First-principles data

Sr3Ta4O12(310) slab (space group No. 229) by r2SCAN → surface energy 1.27 J/m²